Br1 I1 Sr1, 2D sheet | r2SCAN | conduction-band effective mass: 0.66 mₑ